First-principles data

Q: What does optB88-vdW//rev-vdW-DF2 give for the reaction Ru(chd)(CO)3* → Ru(cyclo[CH2CHCHCHCHCH])(CO)3* + H* on Al-terminated RuAl(100) precovered with 14.9 Al per nm² (1.61 nm² cell, chd: 1,3-cyclohexadiene) (remark: the same calculation in rev-vdW-DF2 missed its lab check on clean surfaces' barriers; the surface itself rearranges; the layer is metastable)?
A: The activation barrier relative to the adsorbed reactant is 1.63 eV.

Q: What does optB88-vdW//rev-vdW-DF2 give for the reaction Ru(PhEt)(chd)* → Ru(cyclo[CH2CHCHCHCHCH])(PhEt)* + H* on Ru(10-15) precovered with 5.9 CO per nm² (1.69 nm² cell, PhEt: ethylbenzene, chd: 1,3-cyclohexadiene) (remark: the same calculation in rev-vdW-DF2 missed its lab check on clean surfaces' barriers; a bond is so stretched that an adsorbate may be little more than its pieces; an adsorbate's ring lies on the surface, and has nearly left its metal)?
A: The activation barrier relative to the adsorbed reactant is 0.53 eV.

Q: What does RPBE//rev-vdW-DF2 give for the forward step from cyclo[CH2CH2CH2CH2CH2CH2CHCH]* to cyclo[CH2CH2CH2CHCH2CH2CHCH]* + H* on the Al/Cu-terminated (101) surface of θ-CuAl2 (remark: the reactant is unbound in this method, so this means little)?
A: The activation barrier relative to the adsorbed reactant is 1.90 eV.

Task: estimate the r2SCAN+rVV10//rev-vdW-DF2 result for the reaction HI* → H* + I* on Mo(110) precovered with 2.3 (Cp) per nm² (1.75 nm² cell) (remark: the same calculation in rev-vdW-DF2 missed its lab check on clean surfaces' barriers; the saddle is mainly another motion than the bond's breaking).
Answer: activation barrier relative to the adsorbed reactant 0.04 eV and reverse activation energy relative to the separately adsorbed products 2.86 eV

Q: What does optB88-vdW//rev-vdW-DF2 give for the surface reaction SiH4(ad) → SiH3(ad) + H(ad) on the Si termination of tetragonal WSi2(112) in the presence of preadsorbed Si (7.2 atoms per nm²) (1.24 nm² surface supercell) (remark: the same calculation in rev-vdW-DF2 missed its lab check on clean surfaces' barriers)?
A: The activation barrier relative to the adsorbed reactant is 0.78 eV, the transition-state energy referenced to the vapor-phase reactant is 0.44 eV and the change in apparent activation energy relative to the clean surface, both measured from the gas phase is 0.17 eV.

Q: What does rev-vdW-DF2 give for the splitting of an adsorbed C2H4 molecule into 2 CH2 adspecies on Co/Si-terminated CoSi2(110) (remark: this method missed its lab check)?
A: The activation barrier relative to the adsorbed reactant is 1.29 eV and the transition-state energy referenced to the vapor-phase reactant is -0.13 eV.

Q: What does rev-vdW-DF2 give for the reaction SiH(CH3)3* → Si(CH3)3* + H* on Ir(111) precovered with 1.9 hfac per nm² (1.61 nm² cell, hfac: hexafluoroacetylacetonate) (remark: this method missed its lab check on clean surfaces' barriers)?
A: The activation barrier relative to the adsorbed reactant is 0.01 eV.

Q: What does r2SCAN+rVV10//rev-vdW-DF2 give for *CH3C(CH2)OH → *CH3C(CH2)O + *H over Pt(111) (remark: the same calculation in rev-vdW-DF2 missed its lab check)?
A: The activation barrier relative to the adsorbed reactant is 0.63 eV and the transition-state energy referenced to the vapor-phase reactant is -1.19 eV.

Task: estimate the RPBE//rev-vdW-DF2 result for hydrogen loss from adsorbed CCHCHCHCC (CCHCHCHCC* → CCCHCHCC* + H*) on the Si/Ti-terminated C54-TiSi2(131) slab with bulk axes a < b < c (remark: the surface itself rearranges; a much lower path may exist).
Answer: activation barrier relative to the adsorbed reactant 1.58 eV

Task: estimate the r2SCAN+rVV10//rev-vdW-DF2 result for the reaction SiH3Cl* → SiH2Cl* + H* on Ru/Si-terminated CsCl-type RuSi(110) precovered with 7.2 Cl per nm² (0.97 nm² cell) (remark: the same calculation in rev-vdW-DF2 missed its lab check on clean surfaces' barriers; the layer rearranges into a higher form than its reference, and a lower one may exist; the surface itself rearranges).
Answer: activation barrier relative to the adsorbed reactant 0.37 eV

Task: estimate the RPBE//rev-vdW-DF2 result for the reaction Mo(CO)3* → Mo(CO)2* + CO* on Si-terminated Mo5Si3(110) (remark: the saddle has no imaginary mode on a rigid slab; the barrier may be too low, as DFT didn't follow the whole path).
Answer: activation barrier relative to the adsorbed reactant 1.43 eV

Task: estimate the RPBE//rev-vdW-DF2 result for the reaction Al(iPr-amd)* → Al* + iPr-amd* on Al-terminated Ni2Al3(10-11) (iPr-amd: N,N'-diisopropylacetamidinate) (remark: DFT didn't follow the whole path).
Answer: activation barrier relative to the adsorbed reactant 0.60 eV